Relaxed structures from a DFT study of these cases:
- a regular Si-Si bond with added Cl near the interface of SiO2 on Si0.75Ge0.25(001) strained to Si
- a regular Si-Si bond near the interface of SiO2 on Si0.75Ge0.25(001) strained to Si

They can include metastable forms and reference structures, such as a clean host or a free molecule. Learned potentials proposed many of the starting structures, and made any amorphous part.

A periodic cell (ClGe20H6O69Si113, charge +1), relaxed in r2SCAN:
209
Lattice="10.8886 0 0 0 10.8886 0 0.5327 0.1803 30.2467" pbc="T T T"
O 2.821 8.208 0.151
O 8.325 2.723 0.257
Si 4.393 4.099 0.635
Si 1.669 7.111 0.594
Si 3.942 9.329 0.623
Si 1.268 1.279 0.68
Si 9.143 9.087 0.739
Si 7.256 1.571 0.766
Si 7.445 7.379 0.758
Si 9.431 3.79 0.863
Si 2.817 5.421 1.837
Si 2.821 0.053 1.947
Si 5.581 8.214 1.936
Si 5.67 2.756 2.047
Si 8.304 5.532 1.972
Si 0.096 8.201 1.959
Si 8.303 10.849 2.078
Si 0.058 2.615 2.168
Si 4.202 6.785 3.243
Si 4.205 1.404 3.314
Si 1.502 4.084 3.305
Si 1.466 9.565 3.319
Si 6.981 4.154 3.382
Si 9.696 6.812 3.366
Si 6.855 9.565 3.392
Si 9.619 1.281 3.499
Si 2.867 8.185 4.626
Si 2.875 2.773 4.692
Si 8.309 2.764 4.749
Ge 0.138 5.42 4.743
Ge 5.527 5.458 4.724
Si 8.297 8.202 4.69
Ge 5.506 0.031 4.771
Ge 0.125 10.828 4.821
Ge 1.515 1.41 6.121
Ge 6.928 1.427 6.148
Si 4.188 4.094 6.134
Si 9.654 4.07 6.15
Ge 1.533 6.852 6.102
Ge 6.94 6.853 6.112
Si 4.147 9.511 6.111
Si 9.607 9.492 6.168
Si 11.01 2.74 7.523
Si 5.55 2.777 7.522
Si 8.296 5.446 7.483
Si 2.867 5.466 7.509
Si 5.539 8.207 7.489
Si 11.003 8.171 7.504
Si 2.839 10.889 7.497
Si 8.291 10.905 7.515
Si 4.178 1.399 8.828
Si 9.643 6.807 8.838
Si 6.907 9.551 8.848
Si 9.636 1.39 8.884
Si 1.509 4.087 8.851
Si 6.946 4.111 8.871
Si 4.201 6.853 8.874
Si 1.471 9.54 8.858
Si 2.876 2.756 10.223
Ge 10.996 5.419 10.218
Si 2.851 8.227 10.235
Si 8.288 8.184 10.167
Ge 5.516 10.925 10.218
Si 8.304 2.775 10.252
Ge 5.565 5.469 10.26
Ge 10.994 10.89 10.269
Ge 6.872 1.441 11.634
Si 4.202 4.091 11.644
Ge 1.497 6.822 11.609
Si 9.579 9.496 11.593
Si 4.158 9.599 11.646
Ge 1.539 1.402 11.651
Si 9.672 4.081 11.663
Ge 6.978 6.865 11.656
Si 10.932 8.138 12.944
Si 8.219 10.872 12.919
Si 11.052 2.75 13.028
Si 2.862 5.439 13.002
Si 8.35 5.46 13.031
Si 5.561 8.277 12.959
Si 5.52 2.794 13.093
Si 2.861 10.938 13.111
Si 9.607 1.307 14.197
Si 4.202 6.924 14.259
Si 1.389 9.473 14.264
Si 1.547 4.097 14.412
Si 7.003 4.117 14.387
Si 9.673 6.816 14.431
Si 6.84 9.634 14.383
Si 4.181 1.472 14.538
Si 8.394 2.673 15.642
Si 2.769 8.183 15.618
Si 10.887 10.798 15.563
Ge 5.713 5.677 15.651
Si 8.351 8.335 15.663
Ge 11.088 5.464 15.832
Ge 5.587 0.135 15.928
Si 3.026 3.01 15.949
O 1.031 0.983 16.25
Ge 6.591 7.497 16.913
Si 10.044 3.665 16.971
Si 3.835 9.73 16.961
Si 4.238 4.629 17.076
Si 1.849 6.623 17.109
Si 9.442 9.804 17.109
Si 7.358 1.264 17.191
Si 0.792 2.055 17.445
O 2.303 2.668 17.441
O 3.08 5.664 17.608
H 2.877 10.644 17.637
O 8.385 10.948 17.686
H 9.5 4.018 18.294
O 10.064 8.913 18.338
O 7.002 2.262 18.448
O 5.102 4.101 18.354
O 1.227 7.279 18.461
Si 5.146 8.682 18.504
O 0.338 1.213 18.752
Si 6.411 3.606 19.155
O 7.503 4.856 19.229
Si 10.754 7.712 19.201
O 9.839 6.336 19.345
O 5.758 9.999 19.271
O 4.679 7.603 19.633
Cl 7.626 7.92 19.789
Si 8.382 6.005 19.978
Si 11.025 1.329 20.356
O 5.957 3.202 20.64
O 11.123 8.277 20.664
O 9.448 1.327 20.761
O 0.824 2.718 20.771
Si 5.702 10.465 20.835
O 4.716 0.841 20.982
O 0.803 10.89 21.023
O 3.384 3.058 21.232
Si 4.759 7.658 21.27
O 7.161 10.944 21.279
Si 4.817 2.385 21.468
O 1.741 5.063 21.603
O 8.343 5.782 21.564
Si 1.894 3.439 21.743
O 5.168 9.18 21.679
Si 11.013 9.556 21.658
Si 8.639 0.37 21.802
O 3.267 7.306 21.772
O 5.824 6.593 21.877
O 9.44 9.856 21.904
Si 7.125 5.987 22.645
Si 2.482 6.138 22.561
O 5.276 2.423 23.014
O 0.822 9.216 23.063
O 8.575 1.083 23.238
O 1.561 2.882 23.216
O 6.866 4.523 23.237
O 3.603 5.294 23.375
O 1.454 6.758 23.63
O 7.571 7.007 23.812
H 1.854 3.338 24.013
Si 6.096 3.361 24.046
Si 0.683 8.062 24.191
O 10.029 7.673 24.409
Si 8.072 1.162 24.768
O 7.096 2.443 24.908
Si 3.853 5.083 24.951
Si 8.627 7.206 25.032
O 5.093 4.074 25.082
O 7.28 10.679 25.135
O 2.526 4.333 25.51
O 4.125 6.512 25.632
O 1.31 8.569 25.573
O 9.359 1.41 25.715
O 8.78 5.77 25.775
O 5.535 8.756 25.978
H 2.809 10.56 26.035
O 8.094 8.344 26.06
Si 6.963 9.503 26.21
O 0.751 2.66 26.426
Si 4.597 7.637 26.7
Si 2.152 9.413 26.671
Si 2.007 3.578 26.848
Si 10.147 2.198 26.884
O 9.344 3.566 27.248
Si 9.005 5.157 27.258
O 3.288 8.399 27.274
O 3.192 2.669 27.447
O 5.374 4.173 27.697
O 6.953 10.206 27.67
O 5.435 6.849 27.849
O 1.139 9.958 27.813
O 1.663 4.73 27.912
O 10.232 6.004 27.915
O 5.381 1.464 27.977
O 10.323 1.14 28.102
O 7.658 5.389 28.11
Si 4.594 2.852 28.227
Si 6.077 5.461 28.393
Si 6.162 0.253 28.726
Si 0.605 5.535 28.819
Si 11.019 10.738 28.808
O 9.917 9.699 29.398
O 1.398 6.764 29.502
O 5.108 10.209 29.53
H 7.698 7.341 29.568
O 7.228 0.953 29.707
O 4.369 3.152 29.811
H 2.302 2.366 29.888
O 10.912 4.501 29.901
O 5.812 5.356 29.995
O 0.91 0.328 30.139

A periodic cell (ClGe20H6O69Si113, net moment 1 μB), relaxed in r2SCAN:
209
Lattice="10.8886 0 0 0 10.8886 0 0.5327 0.1803 30.2467" pbc="T T T"
O 2.823 8.201 0.151
O 8.332 2.715 0.25
Si 4.414 4.114 0.633
Si 1.666 7.108 0.597
Si 3.942 9.325 0.628
Si 1.286 1.283 0.705
Si 9.152 9.102 0.747
Si 7.256 1.568 0.76
Si 9.445 3.782 0.846
Si 7.462 7.378 0.758
Si 2.823 5.417 1.838
Si 5.59 8.207 1.936
Si 2.832 0.044 1.967
Si 8.327 5.528 1.971
Si 0.107 8.207 1.968
Si 5.691 2.772 2.052
Si 8.301 10.852 2.088
Si 0.055 2.609 2.177
Si 4.224 1.406 3.32
Si 1.513 4.074 3.31
Si 4.214 6.778 3.251
Si 1.48 9.559 3.342
Si 7.007 4.152 3.397
Si 9.712 6.809 3.373
Si 6.864 9.553 3.4
Si 9.62 1.278 3.514
Si 2.883 8.175 4.647
Si 2.888 2.765 4.702
Ge 5.542 5.452 4.737
Si 8.311 8.192 4.703
Si 8.322 2.758 4.774
Ge 0.155 5.415 4.751
Ge 0.133 10.826 4.835
Ge 5.522 10.914 4.779
Ge 1.529 1.403 6.138
Si 4.202 4.082 6.149
Ge 1.55 6.835 6.122
Ge 6.958 6.844 6.133
Si 4.171 9.504 6.129
Ge 6.944 1.411 6.169
Si 9.677 4.064 6.167
Si 9.625 9.481 6.184
Si 0.142 2.737 7.546
Si 5.56 2.76 7.539
Si 8.319 5.435 7.506
Si 2.884 5.451 7.535
Si 0.133 8.158 7.522
Si 5.561 8.198 7.516
Si 2.857 10.879 7.511
Si 8.309 10.889 7.54
Si 4.189 1.386 8.854
Si 9.659 1.378 8.902
Si 1.526 4.077 8.889
Si 6.967 4.087 8.881
Si 4.227 6.833 8.899
Si 9.662 6.799 8.867
Si 1.506 9.515 8.872
Si 6.933 9.536 8.886
Si 8.309 8.161 10.216
Ge 5.524 10.909 10.244
Si 2.896 2.746 10.263
Si 8.313 2.75 10.273
Ge 5.595 5.438 10.277
Ge 11.02 5.424 10.258
Si 2.883 8.206 10.266
Ge 11.029 10.87 10.267
Si 9.63 9.49 11.607
Ge 1.565 1.361 11.674
Ge 6.877 1.426 11.665
Si 4.235 4.078 11.682
Si 9.667 4.078 11.676
Ge 1.539 6.809 11.66
Ge 6.989 6.824 11.698
Si 4.204 9.56 11.687
Si 8.217 10.822 12.91
Si 11.054 2.728 12.998
Si 5.581 8.222 13.025
Si 10.987 8.155 12.982
Si 8.349 5.424 13.095
Si 2.94 5.451 13.057
Si 2.908 10.903 13.139
Si 5.544 2.787 13.152
Si 9.539 1.343 14.143
Si 1.467 9.456 14.341
Si 1.587 4.04 14.353
Si 9.703 6.821 14.431
Si 4.26 6.903 14.416
Si 6.969 9.509 14.412
Si 6.968 4.133 14.508
Si 4.248 1.395 14.583
Si 10.832 10.821 15.436
Si 8.376 2.647 15.693
Ge 11.148 5.445 15.711
Si 2.805 8.177 15.792
Si 8.385 8.211 15.798
Si 3.021 2.952 15.917
Ge 5.787 5.751 15.863
Ge 5.706 10.885 15.9
O 0.787 1.111 16.19
Si 10.023 3.768 16.896
Si 4.206 4.576 17.076
Si 4.097 9.602 17.105
Si 7.43 1.092 17.197
Si 1.784 6.533 17.169
Si 9.557 9.604 17.341
Si 0.701 2.168 17.421
O 2.272 2.613 17.393
Ge 7.057 7.129 17.533
O 3.02 5.567 17.664
O 8.553 10.871 17.718
H 3.303 10.639 17.817
Cl 0.797 9.778 17.88
H 9.491 4.209 18.184
O 5.009 3.86 18.298
O 6.838 1.913 18.481
O 0.926 6.956 18.486
O 9.451 8.503 18.596
Si 5.436 8.524 18.652
O 11.083 1.514 18.804
Si 6.273 3.292 19.123
O 7.478 4.367 19.236
Si 10.497 7.441 19.294
Si 7.979 5.895 19.47
O 9.595 6.104 19.491
O 5.979 9.825 19.519
O 4.81 7.488 19.777
Si 10.801 1.304 20.373
O 5.73 3.019 20.6
O 9.208 1.192 20.719
O 11.013 8.096 20.683
O 0.578 10.788 20.872
O 4.55 0.728 21.035
O 7.586 6.318 20.994
Si 5.59 10.383 20.999
O 0.526 2.596 21.085
O 3.145 2.914 21.273
Si 4.529 7.633 21.377
Si 4.605 2.284 21.485
Si 10.86 9.447 21.563
O 1.516 4.951 21.678
O 2.991 7.227 21.661
O 6.948 10.915 21.675
O 4.876 9.162 21.796
O 9.272 9.699 21.813
Si 8.524 0.247 21.857
Si 1.701 3.336 21.888
O 5.432 6.658 22.288
Si 2.274 6.08 22.55
Si 6.928 6.083 22.453
O 6.914 4.512 22.865
O 5.121 2.492 23.01
O 0.722 9.231 22.973
O 8.748 0.933 23.297
O 1.509 2.849 23.411
O 3.408 5.255 23.361
O 1.306 6.758 23.642
O 7.655 6.925 23.63
Si 6.135 3.458 23.829
H 1.979 3.287 24.128
Si 0.615 8.126 24.147
O 9.968 7.796 24.448
Si 8.074 1.194 24.735
O 7.154 2.523 24.661
O 5.288 4.337 24.895
Si 3.885 5.126 24.887
Si 8.563 7.215 24.937
O 7.186 10.779 25.155
O 1.312 8.681 25.478
O 2.715 4.226 25.568
O 4.037 6.58 25.556
O 8.766 5.816 25.742
O 9.289 1.461 25.768
O 7.924 8.337 25.927
O 5.412 8.843 25.969
H 2.822 10.622 26.078
Si 6.869 9.546 26.165
O 0.736 2.701 26.425
Si 2.115 9.467 26.639
Si 4.509 7.673 26.655
Si 10.128 2.251 26.893
Si 2.016 3.577 26.871
O 9.334 3.626 27.246
Si 8.965 5.209 27.229
O 3.197 8.407 27.262
O 3.11 2.628 27.584
O 5.28 4.17 27.652
O 6.925 10.186 27.66
O 1.625 4.799 27.841
O 5.354 6.853 27.78
O 1.07 9.992 27.762
O 10.172 6.047 27.946
O 5.374 1.462 27.961
O 7.582 5.409 28.034
O 10.313 1.204 28.123
Si 4.567 2.832 28.248
Si 6.003 5.469 28.327
Si 6.154 0.249 28.717
Si 0.573 5.554 28.802
Si 11.009 10.785 28.8
O 9.915 9.751 29.415
O 1.373 6.764 29.515
O 5.097 10.218 29.535
H 7.717 7.324 29.569
O 7.221 0.953 29.698
O 4.428 3.123 29.839
O 10.92 4.478 29.868
O 5.771 5.374 29.937
H 2.347 2.416 29.972
O 0.961 0.355 30.099

A periodic cell (ClGe20H6O69Si113, charge +1), relaxed in r2SCAN:
209
Lattice="10.8886 0 0 0 10.8886 0 0.5327 0.1803 30.2467" pbc="T T T"
O 8.342 2.714 0.248
O 2.831 8.202 0.15
Si 4.42 4.12 0.625
Si 1.672 7.108 0.589
Si 3.954 9.324 0.62
Si 1.292 1.289 0.7
Si 9.159 9.103 0.746
Si 7.266 1.566 0.753
Si 9.454 3.783 0.841
Si 7.468 7.38 0.756
Si 2.83 5.421 1.837
Si 5.597 8.21 1.936
Si 2.845 0.05 1.955
Si 5.701 2.776 2.043
Si 8.336 5.531 1.968
Si 0.115 8.209 1.964
Si 8.31 10.854 2.089
Si 0.064 2.614 2.177
Si 4.221 6.782 3.25
Si 4.232 1.413 3.313
Si 1.519 4.08 3.311
Si 1.494 9.565 3.331
Si 7.016 4.155 3.392
Si 9.718 6.814 3.372
Si 6.87 9.557 3.401
Si 9.63 1.282 3.514
Si 2.892 8.184 4.643
Si 2.897 2.772 4.7
Ge 5.552 5.455 4.733
Si 8.317 8.198 4.704
Ge 5.527 0.033 4.777
Si 8.332 2.765 4.773
Ge 0.16 5.421 4.753
Ge 0.151 10.83 4.829
Ge 1.539 1.41 6.14
Si 4.21 4.091 6.147
Ge 1.556 6.848 6.118
Ge 6.964 6.847 6.135
Si 4.175 9.512 6.129
Ge 6.949 1.419 6.166
Si 9.681 4.072 6.171
Si 9.64 9.487 6.177
Si 0.151 2.745 7.549
Si 5.568 2.771 7.539
Si 8.321 5.44 7.515
Si 2.892 5.465 7.528
Si 0.137 8.162 7.525
Si 5.567 8.206 7.516
Si 2.865 10.887 7.518
Si 8.33 10.903 7.525
Si 4.204 1.396 8.858
Si 9.66 1.394 8.907
Si 1.537 4.093 8.883
Si 6.966 4.095 8.896
Si 4.226 6.845 8.901
Si 9.671 6.799 8.877
Si 1.5 9.528 8.876
Si 6.965 9.542 8.862
Si 8.315 8.167 10.217
Ge 5.585 10.927 10.215
Si 2.906 2.768 10.257
Si 8.321 2.766 10.293
Ge 11.026 5.419 10.273
Ge 5.589 5.451 10.287
Si 2.874 8.218 10.266
Ge 11.017 10.88 10.277
Si 9.618 9.495 11.626
Si 4.253 9.58 11.619
Ge 1.552 1.399 11.656
Ge 6.901 1.432 11.691
Si 4.232 4.09 11.697
Si 9.669 4.088 11.715
Ge 1.531 6.815 11.674
Ge 6.994 6.833 11.702
Si 3.004 0.088 13.024
Si 5.562 8.226 13.001
Si 10.968 8.162 13.006
Si 8.211 10.808 12.965
Si 11.053 2.732 13.052
Si 2.914 5.448 13.074
Si 8.355 5.461 13.128
Si 5.564 2.81 13.161
Si 9.523 1.326 14.23
Si 1.625 9.475 14.152
Si 1.556 4.08 14.421
Si 4.265 6.888 14.396
Si 6.866 9.536 14.431
Si 6.987 4.142 14.533
Si 9.677 6.858 14.513
Si 4.215 1.472 14.577
Si 0.316 0.113 15.23
Si 2.804 8.178 15.72
Si 8.361 2.645 15.769
Ge 11.077 5.437 15.815
Si 8.201 8.187 15.822
Ge 5.734 5.713 15.876
Ge 5.574 10.912 15.903
Si 3.015 3.014 15.975
O 1.089 1.226 16.11
Si 10.037 3.688 17.014
Si 4.136 4.654 17.147
Si 3.983 9.602 17.117
Cl 11.117 9.727 17.053
Si 7.248 1.143 17.194
Si 1.721 6.628 17.165
Si 0.799 2.135 17.456
O 2.324 2.7 17.507
Si 9.034 9.468 17.509
Ge 6.918 7.089 17.554
O 2.961 5.687 17.695
H 3.07 10.554 17.814
O 8.33 10.895 17.776
O 4.925 4.021 18.422
H 9.559 4.028 18.357
O 0.89 7.252 18.439
O 6.656 1.981 18.453
O 11.209 1.243 18.719
Si 5.328 8.516 18.658
O 9.423 8.658 18.859
Si 6.201 3.368 19.16
O 7.469 4.38 19.208
O 9.586 6.131 19.382
Si 10.475 7.484 19.377
Si 7.962 5.907 19.464
O 5.921 9.812 19.49
O 4.73 7.486 19.788
Si 10.905 1.18 20.317
O 9.313 1.104 20.671
O 5.753 3.058 20.655
O 11.008 8.012 20.8
O 0.635 2.529 20.92
O 0.669 10.674 20.863
O 7.641 6.302 21.005
Si 5.62 10.361 21
O 4.614 0.729 21.069
O 3.193 2.894 21.322
Si 4.517 7.621 21.402
Si 4.653 2.28 21.54
O 1.536 4.922 21.634
O 7.03 10.846 21.59
O 2.982 7.226 21.71
Si 10.926 9.397 21.655
Si 1.713 3.303 21.838
O 4.91 9.145 21.806
Si 8.584 0.235 21.852
O 9.358 9.703 21.929
O 5.446 6.621 22.25
Si 6.947 6.072 22.462
Si 2.274 6.037 22.555
O 6.947 4.505 22.883
O 0.816 9.184 23.044
O 5.179 2.469 23.057
O 8.718 1.015 23.25
O 1.407 2.818 23.343
O 3.419 5.214 23.348
O 7.645 6.937 23.632
O 1.29 6.676 23.656
Si 6.173 3.465 23.871
H 1.856 3.231 24.089
Si 0.637 8.052 24.193
O 9.971 7.765 24.42
Si 8.096 1.206 24.728
O 7.187 2.547 24.723
O 5.306 4.357 24.904
Si 3.888 5.118 24.884
Si 8.566 7.208 24.939
O 7.218 10.775 25.121
O 4.029 6.585 25.533
O 2.72 4.212 25.555
O 1.302 8.556 25.555
O 9.336 1.435 25.737
O 8.754 5.805 25.739
O 7.953 8.345 25.924
O 5.439 8.834 25.932
H 2.778 10.566 26.008
Si 6.889 9.55 26.144
O 0.757 2.69 26.408
Si 4.537 7.668 26.632
Si 2.121 9.424 26.651
Si 10.151 2.234 26.876
Si 2.032 3.567 26.866
O 9.348 3.606 27.221
Si 8.977 5.189 27.222
O 3.248 8.412 27.273
O 3.124 2.618 27.578
O 5.293 4.161 27.648
O 6.935 10.195 27.635
O 5.395 6.839 27.739
O 1.642 4.787 27.84
O 1.101 9.976 27.781
O 10.189 6.029 27.924
O 5.385 1.458 27.966
O 7.605 5.38 28.046
O 10.334 1.189 28.107
Si 4.577 2.827 28.248
Si 6.022 5.459 28.317
Si 6.169 0.244 28.71
Si 0.587 5.548 28.792
Si 11.024 10.777 28.8
O 9.925 9.748 29.414
O 1.383 6.761 29.506
O 5.121 10.204 29.528
H 7.721 7.324 29.568
O 7.238 0.944 29.694
O 4.432 3.124 29.838
O 10.928 4.48 29.865
O 5.768 5.383 29.925
H 2.345 2.422 29.964
O 0.961 0.358 30.106

A periodic cell (ClGe20H6O69Si113, charge +1), relaxed in r2SCAN:
209
Lattice="10.8886 0 0 0 10.8886 0 0.5327 0.1803 30.2467" pbc="T T T"
O 2.829 8.198 0.152
O 8.332 2.719 0.25
Si 4.39 4.097 0.631
Si 1.673 7.105 0.595
Si 3.944 9.321 0.63
Si 1.273 1.266 0.672
Si 9.146 9.083 0.74
Si 7.261 1.57 0.758
Si 7.451 7.375 0.754
Si 9.441 3.784 0.855
Si 2.822 5.418 1.839
Si 2.828 0.047 1.946
Si 5.589 8.208 1.935
Si 5.678 2.757 2.037
Si 8.315 5.528 1.964
Si 0.103 8.201 1.957
Si 8.311 10.849 2.074
Si 0.068 2.609 2.16
Si 4.213 6.78 3.243
Si 4.219 1.397 3.303
Si 1.511 4.077 3.302
Si 1.476 9.564 3.321
Si 6.992 4.151 3.374
Si 9.707 6.807 3.358
Si 6.867 9.559 3.386
Si 9.632 1.278 3.496
Si 2.882 8.184 4.624
Si 2.893 2.765 4.678
Si 8.323 2.764 4.743
Ge 0.15 5.419 4.738
Ge 5.543 5.454 4.722
Si 8.313 8.198 4.682
Ge 5.522 0.028 4.762
Ge 0.143 10.832 4.823
Ge 1.542 1.414 6.123
Ge 6.947 1.421 6.138
Si 4.204 4.08 6.121
Si 9.668 4.071 6.146
Ge 1.547 6.849 6.096
Ge 6.961 6.85 6.108
Si 4.169 9.509 6.106
Si 9.627 9.487 6.158
Si 0.147 2.753 7.517
Si 5.57 2.77 7.512
Si 8.318 5.449 7.487
Si 2.882 5.453 7.489
Si 0.133 8.171 7.5
Si 5.564 8.205 7.482
Si 2.868 10.888 7.496
Si 8.317 10.903 7.501
Si 4.209 1.397 8.833
Si 4.225 6.827 8.842
Si 9.665 6.815 8.847
Si 1.498 9.537 8.849
Si 6.942 9.549 8.838
Si 9.674 1.386 8.86
Si 1.518 4.112 8.86
Si 6.965 4.101 8.86
Si 2.887 2.764 10.204
Si 8.353 2.775 10.221
Ge 5.585 5.46 10.246
Si 2.87 8.184 10.194
Si 8.318 8.195 10.179
Ge 5.566 10.921 10.214
Ge 11.02 5.456 10.258
Ge 11.025 10.894 10.259
Ge 1.563 1.414 11.642
Ge 6.968 1.425 11.61
Si 4.2 4.096 11.625
Ge 7.004 6.85 11.64
Si 4.203 9.525 11.568
Si 9.626 9.506 11.604
Si 9.686 4.084 11.665
Ge 1.52 6.874 11.668
Si 5.587 8.243 12.947
Si 5.587 2.796 12.992
Si 11.064 2.756 13.034
Si 2.874 5.441 13.022
Si 8.37 5.473 13.043
Si 10.979 8.235 13.036
Si 2.913 10.863 12.983
Si 8.309 10.884 12.952
Si 4.413 1.238 14.283
Si 9.664 1.343 14.273
Si 4.201 6.931 14.274
Si 6.944 9.551 14.345
Si 6.961 4.145 14.357
Si 1.49 4.156 14.43
Si 1.428 9.638 14.368
Si 9.7 6.836 14.452
O 3.483 1.907 15.445
Si 8.326 2.716 15.602
Si 2.768 8.216 15.619
Ge 5.647 5.634 15.69
Si 8.382 8.305 15.705
Si 10.996 0.13 15.776
Ge 5.692 10.913 15.846
Ge 11.06 5.485 15.883
Si 2.764 3.154 16.152
Ge 6.562 7.488 16.911
Si 3.868 9.763 16.923
Si 9.93 3.676 16.954
Si 7.327 1.283 17.146
Si 1.816 6.702 17.142
Si 9.439 9.852 17.108
Si 4.148 4.683 17.202
Si 0.48 1.85 17.347
O 1.966 2.522 17.441
H 2.911 10.745 17.509
O 3.071 5.81 17.706
O 8.366 10.991 17.663
H 9.433 4.015 18.301
O 6.917 2.284 18.389
O 10.006 8.968 18.37
O 5.041 4.159 18.457
O 1.176 7.374 18.472
Si 5.124 8.709 18.509
O 11.016 1.132 18.761
Si 6.379 3.606 19.175
Si 10.695 7.761 19.22
O 7.48 4.848 19.25
O 9.807 6.362 19.342
O 5.741 10.014 19.292
O 4.647 7.626 19.631
Cl 7.581 7.915 19.784
Si 8.356 6.009 19.983
Si 10.954 1.332 20.362
O 0.819 2.71 20.698
O 5.966 3.152 20.658
O 11.052 8.297 20.696
O 9.398 1.374 20.835
Si 5.673 10.464 20.861
O 4.672 0.828 21.017
O 0.752 10.908 21.042
O 3.376 3.071 21.208
Si 4.729 7.655 21.269
O 7.123 10.955 21.318
Si 4.793 2.376 21.482
O 1.713 5.058 21.568
O 8.322 5.797 21.571
Si 1.87 3.432 21.692
O 5.146 9.17 21.694
Si 10.968 9.579 21.688
O 3.234 7.303 21.758
Si 8.594 0.395 21.853
O 5.792 6.58 21.87
O 9.4 9.885 21.957
Si 2.441 6.132 22.537
Si 7.095 5.982 22.645
O 5.23 2.434 23.035
O 0.8 9.231 23.081
O 1.521 2.866 23.16
O 6.849 4.51 23.227
O 8.52 1.112 23.284
O 3.558 5.295 23.361
O 1.403 6.751 23.597
O 7.528 6.997 23.822
H 1.82 3.312 23.961
Si 6.062 3.373 24.057
Si 0.649 8.055 24.183
O 9.989 7.681 24.388
Si 8.02 1.177 24.811
O 7.041 2.457 24.947
Si 3.808 5.095 24.937
Si 8.598 7.207 25.028
O 5.071 4.118 25.079
O 7.231 10.688 25.155
O 2.495 4.313 25.485
O 4.055 6.526 25.624
O 1.278 8.528 25.578
O 9.306 1.416 25.759
O 8.779 5.777 25.777
O 5.505 8.748 25.981
H 2.767 10.539 25.989
O 8.066 8.344 26.056
Si 6.931 9.497 26.217
O 0.727 2.65 26.432
Si 4.556 7.635 26.697
Si 2.118 9.404 26.654
Si 1.986 3.574 26.835
Si 10.123 2.205 26.907
O 9.335 3.582 27.268
Si 8.993 5.172 27.264
O 3.259 8.411 27.279
O 3.177 2.675 27.443
O 5.372 4.158 27.693
O 6.934 10.191 27.681
O 5.394 6.835 27.836
O 1.111 9.971 27.789
O 1.645 4.742 27.883
O 10.215 6.019 27.934
O 5.36 1.454 27.98
O 10.307 1.154 28.13
O 7.639 5.409 28.101
Si 4.579 2.847 28.225
Si 6.058 5.459 28.384
Si 6.151 0.251 28.73
Si 0.6 5.538 28.814
Si 11.008 10.739 28.809
O 9.912 9.695 29.397
O 1.403 6.758 29.502
O 5.103 10.209 29.541
H 7.702 7.34 29.564
O 7.224 0.957 29.7
O 4.356 3.153 29.808
H 2.301 2.347 29.873
O 10.925 4.49 29.893
O 5.8 5.357 29.986
O 0.916 0.31 30.138
